TlLuTe2 [R-3m, rhombohedral] was studied in DFT-PBE, where its shear modulus (Hill average) equals 19.50 GPa, its Young's modulus (Hill average) equals 48.57 GPa, its elastic constant C11 equals 58.24 GPa, its elastic constant C12 equals 15.86 GPa and its elastic constant C13 equals 21.18 GPa. Within DFT-PBEsol, Pb2SnSe3 [P-3m1, trigonal] (remark: doubtful) is found to have a shear modulus (Hill average) of 31.17 GPa, a Young's modulus (Hill average) of 78.56 GPa, an elastic constant C11 of 94.20 GPa, an elastic constant C12 of 26.90 GPa, an elastic constant C13 of 42.51 GPa and an elastic constant C33 of 79.07 GPa. Mg2CdCo3O6 [P3m1, trigonal] was studied in PET-OMat-S (machine-learned potential), where its shear modulus (Hill average) equals 69.53 GPa, its Young's modulus (Hill average) equals 180.5 GPa, its elastic constant C11 equals 247.0 GPa, its elastic constant C12 equals 102.2 GPa, its elastic constant C13 equals 95.82 GPa and its elastic constant C33 equals 259.9 GPa. Within MACE-MPA-0 (machine-learned potential), Ta2VN3 [P-6, hexagonal] is found to have a shear modulus (Hill average) of 68.28 GPa, a Young's modulus (Hill average) of 187.4 GPa, an elastic constant C11 of 330.2 GPa, an elastic constant C12 of 248.1 GPa, an elastic constant C13 of 150.2 GPa and an elastic constant C33 of 437.8 GPa.